Calculated properties

formula & space group & functional & real part of the dielectric function at 633 nm & imaginary permittivity ε″ at 633 nm \\
\hline
cubic Y$_{2}$CoIr & Fm$\bar{3}$m, #225 & r2SCAN & 0.22 & 25 \\